Computed values

rhombohedral ordered Ba<sub>1.5</sub>Sr<sub>1.5</sub>Sn<sub>0.5</sub>Ge<sub>0.5</sub>O (R-3m, rhombohedral) was studied in vdW-DF2, where its volume equals 31.5 A^3/atom.
Within r²SCAN, Bi substituting for Te in chalcopyrite copper indium telluride (1 out of 16) (remark: doubtful: the moment doesn't fit the electron count, so bands are partly filled on this k-mesh) is found to have a total magnetic moment per cell of 0.746 μB and a max. atomic spin moment m<sub>s</sub> of 0.115 μB.
Si substituting for In in orthorhombic CaZnIn (Pnma, orthorhombic) (1 out of 8) was studied in GGA-PBEsol, where its density of electronic states g(E) within roughly 0.4 eV on either side of the Fermi level equals 0.416 states/eV per atom.
An atomically thin sheet of monoclinic Hf<sub>2</sub>TiSnS<sub>8</sub> (C2/m, monoclinic) (number of layers: 1) was studied in MACE-MPA-0+D3(BJ) (machine-learned potential), where its enthalpy of formation equals -1.21 eV atom⁻¹.
Within vdW-DF-cx, hexagonal WRh<sub>3</sub> (P6<sub>3</sub>/mmc, hexagonal) is found to have a density of electronic states g(E) within roughly 0.4 eV on either side of the Fermi level of 0.714 states/eV per atom.
A neutral Ti-on-Si antisite defect (site 8 of 8) in monoclinic Zr<sub>2</sub>Ti<sub>5</sub>NiSi<sub>8</sub> (Pm, monoclinic) (32-atom supercell, elemental reference states) was studied in GGA-PBEsol, where its E<sub>form</sub> equals 2.64 eV.
rhombohedral Co<sub>4</sub>NiCu<sub>2</sub> (R3m, rhombohedral) was studied in MACE-MPA-0 (machine-learned potential), where its softest optical mode frequency at q = 0 (negative if unstable) equals 61.11 1/cm.
Within GGA-PBEsol, a neutral Au-on-Sc antisite defect (14-fold site) in tetragonal Sc<sub>3</sub>CoAu<sub>2</sub> (P4/mmm, tetragonal) (simulation box of 24 atoms) is found to have a density of electronic states g(E) within roughly 0.4 eV on either side of the Fermi level of 0.660 states/eV per atom, a spin polarisation near the Fermi level of 1.74 %, a total magnetic moment per cell of 1.789 μB and a max. atomic spin moment m<sub>s</sub> of 0.738 μB.
monoclinic ordered In<sub>0.4</sub>Ga<sub>0.6</sub>As (Cm, monoclinic) was studied in r²SCAN, where its a-axis lattice constant equals 7.145 angstrom, its unit-cell edge length b equals 20.72 angstrom and its length of lattice vector c equals 4.127 angstrom.
monoclinic Ti<sub>4</sub>W(0 0 1) (P2<sub>1</sub>/m, monoclinic) (thickness t = 13.8 Å) was studied in GGA-PBEsol, where its specific surface energy equals 2.07 J m⁻².
Cu substituting for Mg in orthorhombic Mg<sub>2</sub>InSbN<sub>4</sub> (Pmn2<sub>1</sub>, orthorhombic) (1 out of 8) was studied in HSE06, where its computed largest eigenvalue gap in the neighborhood of the Fermi level equals 1.938 eV, its computed ε(lowest unoccupied) − ε(highest occupied) equals 1.938 eV, its total magnetic moment per cell equals 1 μB and its max. atomic spin moment m<sub>s</sub> equals 0.679 μB.
The (010) surface of InAl2P2As (Cm) (8.0 Å film) was studied in HSE06, where its computed bandgap equals 2.08 eV.